Simulation summary

compound	space group	method	result
LaMg2NSn	P4/mmm	r²SCAN	modulus of the magnesium nuclear quadrupole coupling e²Qq/h 12.8 MHz; highest pure quadrupole resonance frequency of magnesium 3.75 MHz; principal EFG component Vzz at the Sn site 12.3 ×10²¹ V/m²; electric field gradient asymmetry η at the tin nucleus 0.00; principal EFG component Vzz at the N site -6.38 ×10²¹ V/m²; electric field gradient asymmetry η at the nitrogen nucleus 0.00
InPt9Sc2	P4/mmm	r²SCAN	N(EF) 0.73 per eV per atom
CsRbAgF4	Cmcm	r²SCAN	saturation magnetisation μ_0M_s 0.083 T; spin polarization ratio at the Fermi level -85 %
As2Rh4Sr	P4_2/mnm	r²SCAN	Sr 4d PDOS at EF (states/eV/Sr atom) 0.20; Rh 4d PDOS at EF (states/eV/Rh atom) 0.75; As 4s PDOS at EF (states/eV/As atom) 0.043; As 4p PDOS at EF (states/eV/As atom) 0.22
CClNp	C2/m	r2SCAN+rVV10	number of electrons in occupied 6d states per Np atom 2.0; number of electrons in occupied 5f states per Np atom 4.1; mean energy of the filled neptunium 5f states measured from the valence band edge -0.53 eV; number of electrons in occupied 2p states per C atom 2.9; number of electrons in occupied 3p states per Cl atom 5.3; mean energy of the filled chlorine 3p states measured from the valence band edge -4.62 eV
Ba2GeS2Te2	P2_1/m	r2SCAN+rVV10	stiffness coefficient c46 -1.6 GPa
Cd2K3RbSn2	Pm	r²SCAN	number of electrons in occupied 5s states per Sn atom 1.7; mean energy of the filled tin 5s states measured from the valence band edge -6.42 eV; number of electrons in occupied 5p states per Sn atom 3.9; mean energy of the filled tin 5p states measured from the valence band edge -1.11 eV
C14H12BrClOS	P1	r2SCAN+rVV10	band gap pressure coefficient -20.3 meV/GPa; calculated change in band gap per unit volumetric strain 0.22 eV; calculated logarithmic volume derivative of the minimum direct bandgap -0.17 eV; B 10.9 GPa
O2Ta3	Aem2	r²SCAN	K0 203 GPa
B-phase O2V	-	r2SCAN+U	N(EF) 0.25 per eV per atom
Hf2PRh5	Pbam	r²SCAN	number of electrons in occupied 5d states per Hf atom 2.8; mean energy of the filled hafnium 5d states measured from the Fermi level -3.62 eV; number of electrons in occupied 4d states per Rh atom 8.3; mean energy of the filled rhodium 4d states measured from the Fermi level -3.03 eV; number of electrons in occupied 3p states per P atom 3.4; mean energy of the filled phosphorus 3p states measured from the Fermi level -5.48 eV
C6H10N2O4	Ibam	r2SCAN+rVV10	number of electrons in occupied 2p states per C atom 2.4; mean energy of the filled carbon 2p states measured from the valence band edge -5.37 eV; number of electrons in occupied 1s states per H atom 0.5; mean energy of the filled hydrogen 1s states measured from the valence band edge -7.76 eV; number of electrons in occupied 2p states per O atom 4.7; mean energy of the filled oxygen 2p states measured from the valence band edge -3.62 eV